According to HSE06, the FeCo₄Ni₇ (001) surface (P-1) (film thickness 18.0 Å) has a computed band gap Eg of 0.0 eV.

At the HSE03 level, gold (Au) (Im-3m) shows a mean density of states in a window of roughly ±0.4 eV centred on EF of 0.246 states/eV per atom.